| formula | space group | method | result |
|---|---|---|---|
| InSb-IV | Cmcm, #63 | r²SCAN+rVV10 | plasma frequency along a 7.24 eV; plasma frequency along b 6.66 eV; plasma frequency along c 3.55 eV; highest plasma frequency of any direction 7.24 eV |
| CsPb2F6 | Fm-3m | r²SCAN+rVV10 | plasma frequency along a 2.77 eV; plasma frequency along b 2.77 eV; plasma frequency along c 2.77 eV; highest plasma frequency of any direction 2.77 eV |
| Hf3Al3C5 | P63/mmc | DFT-r2SCAN | plasma frequency along a 4.43 eV; plasma frequency along b 4.43 eV; plasma frequency along c 0.56 eV |
| CsBa3 | Fm-3m, #225 | r²SCAN+rVV10 | plasma frequency along a 1.71 eV; plasma frequency along b 1.71 eV; plasma frequency along c 1.71 eV; highest plasma frequency of any direction 1.71 eV |
| AgGaAl2 | R-3m, #166 | r²SCAN+rVV10 | plasma frequency along a 9.85 eV; plasma frequency along b 9.85 eV; plasma frequency along c 7.65 eV; highest plasma frequency of any direction 9.85 eV |
| ScZrTi | P-6m2 | r²SCAN+rVV10 | plasma frequency along a 2.36 eV; plasma frequency along b 2.36 eV; plasma frequency along c 3.53 eV; highest plasma frequency of any direction 3.53 eV |
| Lu2AsTe | P63/mmc, #194 | r²SCAN+rVV10 | plasma frequency along a 4.44 eV; plasma frequency along b 4.44 eV; plasma frequency along c 1.30 eV; highest plasma frequency of any direction 4.44 eV |
| 1T-MoS2 | - | r²SCAN+rVV10 | plasma frequency along a 3.81 eV; plasma frequency along b 3.81 eV; plasma frequency along c 1.96 eV; highest plasma frequency of any direction 3.81 eV |